DFT results

We ran RPBE on Mn diffusion along the coincidence interface of Ru(0001) with Ti-terminated TiN(111) (matched at 16:13 surface cells, rotated by 13.9°, TiN strained by 0.3% and 0.3%) (remark: the same calculation in r2SCAN missed its lab check; an idealized interface) and found that its energy penalty for substitutional occupancy by Mn relative to its most stable state there is 0.00 eV, its energy of the Mn–vacancy complex on Ru sites above the most stable Mn configuration there is 1.50 eV and its energy penalty for Mn as an interstitial or interstitialcy relative to its most stable state there is 3.22 eV. We ran DFT-HSE06 on an In atom (bonded to 6 O at 2.12 to 2.23 Å; 3.8 Å from the defect's centre; 2.1 Å into the amorphous In2O3 from the interface) at an In vacancy with added 3 H (charge 0; 3.4 Å into the amorphous In2O3 from the interface) in a stack of non-crystalline HfO2 layer over a non-crystalline In2O3 underlayer (remark: one small model of the interface; includes a wider rearrangement of the stack) and found that its ground-state IAO charge of In is 1.20 e. We ran DFT-r2SCAN on an In atom (bonded to 5 O; 3.47 Å from the defect) at interstitial H (charge -1; as H on metal; nearest metals In at 1.8 Å, Ga at 1.9 Å, Ga at 2.7 Å, Ga at 3.2 Å and In at 3.2 Å) in amorphous indium gallium zinc oxide with an atomic ratio of In:Ga:Zn = 2:1:1 (remark: such values missed their lab check, which had only other elements; a learned potential made the glass; the structure isn't a minimum in HSE06; usually not the lowest form at this charge; includes a lasting rearrangement of the glass) and found that its indium-115 quadrupolar coupling C_Q is -181 MHz and its asymmetry parameter η of the electric field gradient tensor is 0.10. When a near-interface Si dangling bond (three N neighbours) with an extra H, Si3N4 on GaN(1-100) (a-Si3N4 side of interface 2, d = 5.0 Å) is calculated with DFT-HSE06 (remark: one site in one model; a lower structure may be missing; not checked against measurements), the BE w.r.t. free H atom (positive = bound, E_F at GaN CB edge) is 3.37 eV. We ran B3LYP-D4/C-PCM on the third intermediate in the aqueous cleavage of the B-N bond of B(NH2)(OH)-NHB(NH2)2 (a cluster model of boron nitride) by HF (3 further explicit waters, etchant at 1 mol/L, associative path; at this point: adduct) and found that its d(B–N) for the bond to the leaving group is 1.623 Å, its new B–F bond length is 1.448 Å and its entering group–reaction centre–leaving group bond angle is 104 degrees. We ran rev-vdW-DF2 on the PtSSe/PtSe2 heterobilayer (PtSSe on top, ordered Se-Pt-S from the bottom) under interlayer sliding from AbC AbC to AbC BcA stacking (atomic planes listed from the bottom, A/B/C for anions, layers strained to share one in-plane unit cell) (remark: not checked against measurements) and found that its in-plane lattice constant is 3.669 Å, its Δ(V_vac,top − V_vac,bottom) is -14.5 mV and its reversible 2D polarisation P_⊥ (half the absolute change in perpendicular dipole moment per unit area) is 0.064 pC/m. When AlH(N(CH3)3) adsorbed on Al/Cu-terminated θ-CuAl2(101) is calculated with RPBE//rev-vdW-DF2 (remark: the same calculation in rev-vdW-DF2 missed its lab check), the formation energy (reference phases: Al(s), CH4(g), NH3(g), H2(g)) is 2.77 eV. We ran optB86b-vdW on r2SCAN geometries on Pd on the Ta site (Pd_Ta) in TaN (tantalum(III) nitride) (space group P-62m, hexagonal) (most favorable crystallographically distinct site) (remark: not checked against measurements; may not be converged with the cell's size) and found that its defect formation energy of dissolved Pd, chemical potentials fixed by bulk Pd and bulk Ta is 3.65 eV.